{"compound": "amorphous In-Ga oxide (In:Ga = 1:1)", "system": "O atom (bonded to 1 In and 2 Ga at 1.85 to 2.14 Å), defect-free, quenched sample 4", "method": "r2SCAN with semicore states", "remark": "such values missed their lab check; a learned potential made the glass", "¹⁷O quadrupole coupling C_Q (eQV_zz/h) [MHz]": 6.23}
{"compound": "amorphous In-Zn oxide (In:Zn = 1:3)", "system": "O atom (bonded to 2 In and 2 Zn at 1.98 to 2.20 Å), defect-free, quenched sample 1", "method": "r²SCAN", "remark": "such values missed their lab check; a learned potential made the glass", "¹⁷O quadrupole coupling C_Q (eQV_zz/h) [MHz]": 2.21, "EFG tensor asymmetry": 0.81}
{"compound": "InGaZnO4 quenched into the amorphous state at 270 K ps⁻¹", "system": "O atom (bonded to 2 Ga and 1 Zn; 2.62 Å from the defect) at interstitial H (charge -1; as H on metal; nearest metals Zn at 1.6 Å, Ga at 2.4 Å, Ga at 2.6 Å, Zn at 3.3 Å and Zn at 3.4 Å)", "method": "r²SCAN", "remark": "such values missed their lab check; a learned potential made the glass; usually not the lowest form at this charge; includes a lasting rearrangement of the glass", "¹⁷O quadrupole coupling C_Q (eQV_zz/h) [MHz]": 5.21, "EFG tensor asymmetry": 0.31}
{"compound": "amorphous In-Ga-Zn oxide (In:Ga:Zn = 3:1:2)", "system": "O atom (bonded to 3 In and 1 Ga; 3.30 Å from the defect) at an O vacancy holding one H (charge +1; as H on metal; the missing O was bonded to 1 In, 1 Ga and 2 Zn; nearest metals Zn at 2.0 Å, Zn at 2.0 Å, In at 2.5 Å, Ga at 2.9 Å and Ga at 3.2 Å)", "method": "HSE06 on r2SCAN geometries", "remark": "such values missed their lab check; a learned potential made the glass", "¹⁷O quadrupole coupling C_Q (eQV_zz/h) [MHz]": 3.41}
{"compound": "amorphous In-Ga-Zn oxide (In:Ga:Zn = 1:3:2)", "system": "O atom (bonded to 2 Ga and 1 Zn at 1.90 to 1.98 Å), defect-free, quenched sample 1", "method": "r²SCAN", "remark": "such values missed their lab check; a learned potential made the glass", "¹⁷O quadrupole coupling C_Q (eQV_zz/h) [MHz]": 4.64, "EFG tensor asymmetry": 0.63}
{"compound": "amorphous indium gallium zinc oxide with an atomic ratio of In:Ga:Zn = 10:1:1", "system": "O atom (bonded to 4 In at 2.09 to 2.26 Å), quenched structure 2, no defects", "method": "HSE06 on r2SCAN geometries", "remark": "such values missed their lab check; a learned potential made the glass", "¹⁷O quadrupole coupling C_Q (eQV_zz/h) [MHz]": 1.23}
{"compound": "amorphous In-Ga oxide (In:Ga = 1:2)", "system": "O atom (bonded to 2 In and 2 Ga; 2.41 Å from the defect) at an O vacancy holding one H (charge -1; as H on metal; the missing O was bonded to 2 In and 1 Ga; nearest metals Ga at 1.5 Å, In at 2.0 Å, In at 2.4 Å, Ga at 3.0 Å and Ga at 3.4 Å)", "method": "LAK on r2SCAN geometries", "remark": "such values missed their lab check; a learned potential made the glass; metals trap two of the electrons, and in HSE06 such forms are almost never as stable as charge +1", "¹⁷O quadrupole coupling C_Q (eQV_zz/h) [MHz]": 2.62}
{"compound": "amorphous indium gallium zinc oxide with an atomic ratio of In:Ga:Zn = 2:2:1", "system": "O atom (bonded to 2 In, 1 Ga and 1 Zn; 3.09 Å from the defect) at interstitial H (charge +1; as a hydroxyl; nearest metals In at 2.3 Å, In at 2.6 Å, In at 2.7 Å, In at 2.7 Å and Ga at 3.0 Å)", "method": "LAK on r2SCAN geometries", "remark": "such values missed their lab check; a learned potential made the glass; includes a lasting rearrangement of the glass", "¹⁷O quadrupole coupling C_Q (eQV_zz/h) [MHz]": 1.41}
{"compound": "amorphous indium gallium zinc oxide with an atomic ratio of In:Ga:Zn = 2:1:2", "system": "O atom (bonded to 2 In, 1 Ga and 1 Zn; 3.89 Å from the defect) at an O vacancy (charge 0; the missing O was bonded to 2 In and 2 Zn; nearest metals In at 2.0 Å, In at 2.2 Å, Zn at 2.6 Å, Zn at 3.1 Å and In at 3.7 Å)", "method": "r²SCAN", "remark": "such values missed their lab check; a learned potential made the glass; it may ionize in a larger cell", "¹⁷O quadrupole coupling C_Q (eQV_zz/h) [MHz]": 1.18, "EFG tensor asymmetry": 0.83}
{"compound": "non-crystalline In-Zn oxide of metal composition In:Zn = 5:1", "system": "O atom (bonded to 3 In and 1 Zn; 3.53 Å from the defect) at an O vacancy holding two H (charge 0; as two H on metals; the missing O was bonded to 4 In and 1 Zn; nearest metals Zn at 1.7 Å, In at 2.4 Å, In at 2.6 Å, In at 2.7 Å and In at 2.7 Å)", "method": "HSE06 on r2SCAN geometries", "remark": "such values missed their lab check; a learned potential made the glass", "¹⁷O quadrupole coupling C_Q (eQV_zz/h) [MHz]": -1.57}
{"compound": "non-crystalline In-Zn oxide of metal composition In:Zn = 1:1", "system": "O atom (bonded to 3 In and 1 Zn; 3.67 Å from the defect) at an O vacancy (charge +2; the missing O was bonded to 4 In; nearest metals In at 2.1 Å, In at 2.3 Å, In at 2.6 Å, In at 2.7 Å and Zn at 3.0 Å)", "method": "r²SCAN", "remark": "such values missed their lab check; a learned potential made the glass; includes a lasting rearrangement of the glass", "¹⁷O quadrupole coupling C_Q (eQV_zz/h) [MHz]": 2.57, "EFG tensor asymmetry": 0.56}
{"compound": "amorphous indium gallium zinc oxide with an atomic ratio of In:Ga:Zn = 4:1:1", "system": "O atom (neighbours In at 2.14 Å (which has 5 O), In at 2.18 Å (5 O), In at 2.22 Å (4 O), In at 2.23 Å (5 O); 2.48 Å from the defect) at an O vacancy (charge 0; the missing O was bonded to 3 In; nearest metals In at 1.5 Å, In at 1.9 Å, In at 2.9 Å, In at 3.5 Å and In at 3.7 Å)", "method": "LAK on r2SCAN geometries", "remark": "such values missed their lab check; a learned potential made the glass; the structure isn't a minimum in HSE06; the sign means little, as η is near 1", "¹⁷O quadrupole coupling C_Q (eQV_zz/h) [MHz]": 0.99, "EFG tensor asymmetry": 0.81}
{"compound": "non-crystalline In-Ga oxide of metal composition In:Ga = 1:5", "system": "O atom (bonded to 3 Ga; 3.98 Å from the defect) at interstitial H (charge -1; as H on metal; nearest metals Ga at 1.5 Å, Ga at 2.5 Å, In at 2.5 Å, Ga at 3.0 Å and Ga at 3.2 Å)", "method": "LAK on r2SCAN geometries", "remark": "such values missed their lab check; a learned potential made the glass; usually not the lowest form at this charge; includes a lasting rearrangement of the glass", "¹⁷O quadrupole coupling C_Q (eQV_zz/h) [MHz]": 6.04}
{"compound": "non-crystalline Ga-Zn oxide of metal composition Ga:Zn = 1:5", "system": "O atom (bonded to 1 Ga and 3 Zn; 3.06 Å from the defect) at an O vacancy (charge +2; the missing O was bonded to 4 Zn; nearest metals Zn at 2.1 Å, Zn at 2.3 Å, Zn at 2.3 Å, Zn at 2.4 Å and Zn at 2.9 Å)", "method": "LAK on r2SCAN geometries", "remark": "such values missed their lab check; a learned potential made the glass", "¹⁷O quadrupole coupling C_Q (eQV_zz/h) [MHz]": 3.57}
{"compound": "amorphous In-Ga-Zn oxide (In:Ga:Zn = 2:1:1)", "system": "O atom (bonded to 2 In and 1 Zn; 3.33 Å from the defect) at interstitial H (charge +1; as a hydroxyl; nearest metals In at 2.4 Å, In at 2.5 Å, Ga at 2.6 Å, In at 2.8 Å and In at 3.0 Å)", "method": "LAK on r2SCAN geometries", "remark": "such values missed their lab check; a learned potential made the glass", "¹⁷O quadrupole coupling C_Q (eQV_zz/h) [MHz]": 4.19}
{"compound": "amorphous indium gallium zinc oxide with an atomic ratio of In:Ga:Zn = 1:1:2", "system": "O atom (bonded to 2 In and 1 Zn; to 3 In and 1 Zn without the defect; 3.18 Å from the defect) at interstitial H (charge -1; as H on metal; nearest metals Ga at 1.6 Å, Zn at 2.1 Å, Zn at 3.0 Å, In at 3.2 Å and Zn at 3.3 Å)", "method": "HSE06 on r2SCAN geometries", "remark": "such values missed their lab check; a learned potential made the glass; usually not the lowest form at this charge; includes a lasting rearrangement of the glass", "¹⁷O quadrupole coupling C_Q (eQV_zz/h) [MHz]": 4.09}
{"compound": "amorphous indium gallium zinc oxide with an atomic ratio of In:Ga:Zn = 5:1:3", "system": "O atom (bonded to 1 In, 1 Ga and 1 Zn; 2.67 Å from the defect) at interstitial H (charge +1; as a hydroxyl; nearest metals Zn at 2.2 Å, Ga at 2.4 Å, In at 2.5 Å, In at 2.8 Å and In at 2.9 Å)", "method": "HSE06 on r2SCAN geometries", "remark": "such values missed their lab check; a learned potential made the glass", "¹⁷O quadrupole coupling C_Q (eQV_zz/h) [MHz]": 5.21}
{"compound": "a-In2O3", "system": "O atom (bonded to 4 In at 2.08 to 2.39 Å), quenched structure 1, no defects", "method": "r2SCAN with semicore states", "remark": "such values missed their lab check; a learned potential made the glass", "¹⁷O quadrupole coupling C_Q (eQV_zz/h) [MHz]": 1.99}
{"compound": "amorphous In-Ga-Zn oxide (In:Ga:Zn = 1:2:1)", "system": "O atom (bonded to 1 In, 1 Ga and 2 Zn; 3.89 Å from the defect) at an O vacancy (charge +2; the missing O was bonded to 1 In, 1 Ga and 1 Zn; nearest metals Zn at 2.1 Å, Ga at 2.7 Å, In at 2.9 Å, Zn at 3.4 Å and Ga at 3.5 Å)", "method": "r²SCAN", "remark": "such values missed their lab check; a learned potential made the glass; includes a lasting rearrangement of the glass", "¹⁷O quadrupole coupling C_Q (eQV_zz/h) [MHz]": 3.04, "EFG tensor asymmetry": 0.15}
{"compound": "amorphous Ga2O3", "system": "O atom (neighbours Ga at 1.85 Å (which has 4 O), Ga at 1.88 Å (4 O), Ga at 1.92 Å (4 O); 2.38 Å from the defect) at an O vacancy (charge +2; the missing O was bonded to 3 Ga; nearest metals Ga at 2.4 Å, Ga at 2.4 Å, Ga at 3.0 Å, Ga at 3.2 Å and Ga at 3.5 Å)", "method": "LAK on r2SCAN geometries", "remark": "such values missed their lab check; a learned potential made the glass; includes a lasting rearrangement of the glass", "¹⁷O quadrupole coupling C_Q (eQV_zz/h) [MHz]": 4.67, "EFG tensor asymmetry": 0.65}
{"compound": "non-crystalline In-Ga oxide of metal composition In:Ga = 3:1", "system": "O atom (bonded to 4 In; 3.94 Å from the defect) at interstitial H (charge -1; as a hydroxyl; nearest metals In at 2.4 Å, In at 2.5 Å, In at 2.6 Å, Ga at 2.9 Å and In at 2.9 Å)", "method": "LAK on r2SCAN geometries", "remark": "such values missed their lab check; a learned potential made the glass; it may ionize in a larger cell; metals trap two of the electrons, and in HSE06 such forms are almost never as stable as charge +1", "¹⁷O quadrupole coupling C_Q (eQV_zz/h) [MHz]": 2.12}
{"compound": "non-crystalline In-Zn oxide of metal composition In:Zn = 1:2", "system": "O atom (neighbours Zn at 1.92 Å (which has 3 O), Zn at 2.00 Å (5 O), In at 2.08 Å (4 O); 3.13 Å from the defect) at interstitial H (charge -1; as H on metal; nearest metals Zn at 1.6 Å, In at 2.3 Å, In at 2.5 Å, Zn at 2.8 Å and In at 3.1 Å)", "method": "r²SCAN", "remark": "such values missed their lab check; a learned potential made the glass; the structure isn't a minimum in HSE06; usually not the lowest form at this charge; includes a lasting rearrangement of the glass", "¹⁷O quadrupole coupling C_Q (eQV_zz/h) [MHz]": -2.75, "EFG tensor asymmetry": 0.68}
{"compound": "amorphous In-Ga-Zn oxide (In:Ga:Zn = 4:2:3)", "system": "O atom (bonded to 2 In, 1 Ga and 1 Zn; to 2 In and 1 Zn without the defect; 2.78 Å from the defect) at an O vacancy (charge 0; the missing O was bonded to 2 In and 1 Ga; nearest metals Ga at 1.4 Å, In at 1.8 Å, In at 2.3 Å, Zn at 2.7 Å and Zn at 3.4 Å)", "method": "LAK on r2SCAN geometries", "remark": "such values missed their lab check; a learned potential made the glass", "¹⁷O quadrupole coupling C_Q (eQV_zz/h) [MHz]": -2.57}
{"compound": "amorphous indium gallium zinc oxide with an atomic ratio of In:Ga:Zn = 1:3:6", "system": "O atom (bonded to 1 Ga and 2 Zn; 2.99 Å from the defect) at an O vacancy (charge 0; the missing O was bonded to 1 Ga and 3 Zn; nearest metals Ga at 1.6 Å, Zn at 1.6 Å, Zn at 1.9 Å, Zn at 2.5 Å and Zn at 3.3 Å)", "method": "r²SCAN", "remark": "such values missed their lab check; a learned potential made the glass", "¹⁷O quadrupole coupling C_Q (eQV_zz/h) [MHz]": 5.59, "EFG tensor asymmetry": 0.20}
{"compound": "amorphous indium gallium zinc oxide with an atomic ratio of In:Ga:Zn = 3:1:1", "system": "O atom (bonded to 2 In and 2 Ga at 1.91 to 2.19 Å), quenched structure 1, no defects", "method": "LAK on r2SCAN geometries", "remark": "such values missed their lab check; a learned potential made the glass", "¹⁷O quadrupole coupling C_Q (eQV_zz/h) [MHz]": -2.17}
{"compound": "amorphous indium gallium zinc oxide with an atomic ratio of In:Ga:Zn = 1:4:1", "system": "O atom (bonded to 3 Ga; to 3 Ga and 1 Zn without the defect; 3.04 Å from the defect) at an O vacancy holding one H (charge +1; as H on metal; the missing O was bonded to 1 In and 2 Ga; nearest metals Ga at 1.9 Å, In at 2.5 Å, Ga at 2.9 Å, Ga at 2.9 Å and Ga at 3.3 Å)", "method": "HSE06 on r2SCAN geometries", "remark": "such values missed their lab check; a learned potential made the glass", "¹⁷O quadrupole coupling C_Q (eQV_zz/h) [MHz]": 4.98}
{"compound": "amorphous indium gallium zinc oxide with an atomic ratio of In:Ga:Zn = 1:1:4", "system": "O atom (bonded to 1 In and 3 Zn at 1.96 to 2.11 Å) (the higher in coupling of 2 such), quenched structure 4, no defects", "method": "r²SCAN", "remark": "such values missed their lab check; a learned potential made the glass", "¹⁷O quadrupole coupling C_Q (eQV_zz/h) [MHz]": 2.02, "EFG tensor asymmetry": 0.40}